Computed values

| Crystal | Case | Theory | Remark | Result |
|---|---|---|---|---|
| SiH2I2* scission to SiHI2* + H* on Si-terminated RhSi (011) (MnP structure type, axis convention b < a < c) precovered by 10.1 F nm⁻² | supercell area of 1.58 nm² | RPBE//rev-vdW-DF2 | the surface itself rearranges; the layer rearranges into a lower form than its reference; the layer has a lower arrangement that the search missed; the barrier may be too high, as the path starts above the reactants' lowest state; counts from the reactant's rearranged layer; the top may be too high, as its layer is in a higher form than the reactant's; may include a further rebuilding of the surface | energy barrier for the surface reaction from the adsorbed initial state 2.60 eV |
| CH3CH(CH3)NH2* dissociating to CH3CH(CH3)NH* + H* on Al/Cu-terminated η2-CuAl(001) (b < c < a) | - | rev-vdW-DF2 | this method missed its lab check | energy barrier for the surface reaction from the adsorbed initial state 1.03 eV; apparent activation barrier, referenced to the gas-phase reactant -0.40 eV |
| dissociation step *Al(CH3)3F → *Al(CH3)2F + *CH3 on the (321) facet of Mo | - | rev-vdW-DF2 | this method missed its lab check; a bond is so stretched that an adsorbate may be little more than its pieces | energy barrier for the surface reaction from the adsorbed initial state 0.03 eV |
| transfer of one hydrogen atom from SiHCl3* to the surface, leaving SiCl3*, on NiSi(111) (Ni/Si-terminated, 1.7 preadsorbed CH2CHCH2/nm²) | supercell area of 1.16 nm² | rev-vdW-DF2 | this method missed its lab check on clean surfaces' barriers | energy barrier for the surface reaction from the adsorbed initial state 0.17 eV; difference in gas-referenced transition-state energy between the covered and clean surfaces (covered − clean) -0.16 eV |
| CH3C* → CH3* + C* on the (101) facet of θ-CuAl2, Al/Cu-terminated | - | optB88-vdW//rev-vdW-DF2 | the same calculation in rev-vdW-DF2 missed its lab check | energy barrier for the surface reaction from the adsorbed initial state 1.44 eV |
| reaction Hf(HN(CH3)2)(N(CH3)2)3N* → Hf(N(CH3)2)3N* + HN(CH3)2* on Hf/N-terminated HfN(100) | - | r2SCAN+rVV10//rev-vdW-DF2 | the same calculation in rev-vdW-DF2 missed its lab check; only an estimate, as no saddle converged | energy barrier for the surface reaction from the adsorbed initial state 1.11 eV |
| reaction Ru(C6H6)(chd)* → Ru(chd)* + C6H6* on Ru(10-15) precovered with 5.9 CO per nm² | 1.69 nm² cell, chd: 1,3-cyclohexadiene | RPBE//rev-vdW-DF2 | an adsorbate's ring lies on the surface, and has nearly left its metal; the barrier may be too high, as the path starts above the reactants' lowest state | energy barrier for the surface reaction from the adsorbed initial state 0.57 eV |
| Al(CH3)2Cl* → Al(CH3)2* + Cl* step on Al-terminated RuAl(100) at a CH3 precoverage of 6.5 nm⁻² | supercell area of 1.07 nm² | optB88-vdW//rev-vdW-DF2 | the same calculation in rev-vdW-DF2 missed its lab check on clean surfaces' barriers; an adsorbed state may be short-lived; the saddle has no imaginary mode on a rigid slab; the layer rearranges into a higher form than its reference, and a lower one may exist | energy barrier for the surface reaction from the adsorbed initial state 1.21 eV |
| surface reaction MoOBr4_ads → MoBr4_ads + O_ads on tetragonal MoSi2(110) terminated by both Mo and Si atoms | - | rev-vdW-DF2 | this method missed its lab check | energy barrier for the surface reaction from the adsorbed initial state 0.72 eV; apparent activation barrier, referenced to the gas-phase reactant -4.85 eV |
| the reaction Ir(MeCp)(cod)* → Ir(MeCp)* + cod* on Ir(211) precovered with 7.7 O per nm² | 1.82 nm² cell, cod: 1,5-cyclooctadiene | optB88-vdW//rev-vdW-DF2 | the same calculation in rev-vdW-DF2 missed its lab check on clean surfaces' barriers; an adsorbed state may be short-lived; DFT didn't follow the whole path | energy barrier for the surface reaction from the adsorbed initial state 1.04 eV |
| the reaction NiCp(NO)* → Ni(cyclo[CCHCHCHCH])(NO)* + H* on Al-terminated NiAl(100) | - | optB88-vdW//rev-vdW-DF2 | the same calculation in rev-vdW-DF2 missed its lab check; an adsorbate's ring lies on the surface, and has nearly left its metal; it probably has a faster way to split | energy barrier for the surface reaction from the adsorbed initial state 1.20 eV |
| elementary step cyclo[C(CH2CH3)(SiH)CHCHCHCH]* → C5H4Et* + SiH* on the CoSi2(110) surface terminated by both cobalt and silicon | - | rev-vdW-DF2 | this method missed its lab check | energy barrier for the surface reaction from the adsorbed initial state 0.57 eV |